At the rev-vdW-DF2 level, MoOCl4* → MoCl4* + O* on Mo(321) already carrying 10.8 × 10¹⁴ NH/cm² (supercell area of 1.11 nm²) (remark: this method missed its lab check on clean surfaces' barriers; the layer rearranges into a higher form than its reference, and a lower one may exist; only an estimate, as no saddle converged; the clean surface's value is doubtful) shows an energy of the transition state less that on the clean surface, both relative to the gas of 3.35 eV.
According to rev-vdW-DF2, the reaction RuO(cymene)* → Ru(cymene)* + O* on Ru(10-15) precovered with 8.9 O per nm² (1.69 nm² cell, cymene: p-cymene) (remark: this method missed its lab check on clean surfaces' barriers; the layer has a lower arrangement that the search missed; the search may have missed a lower arrangement of the layer; the clean surface was searched harder than the layer; it binds differently on the clean surface; the clean surface's cell may differ in width) has an energy of the transition state less that on the clean surface, both relative to the gas of 1.23 eV.
At the rev-vdW-DF2 level, the step H2O2* → OOH* + H* on hfac-precovered Ir(111) (1.9 hfac/nm²) (1.61 nm² cell, hfac: hexafluoroacetylacetonate) (remark: this method missed its lab check on clean surfaces' barriers; the barrier may be far too high, as the path may not begin at the reactant's lowest pose; only an estimate, as no saddle converged; a reactant or product has no intact minimum; the clean surface's cell may differ in width; further bonds break past the saddle) shows an energy of the transition state less that on the clean surface, both relative to the gas of -0.12 eV.